Compound & Space group & Functional & Volume [Å³/atom] \\
\hline
SbBSe & R-3m & r2SCAN+rVV10 & 19.1 \\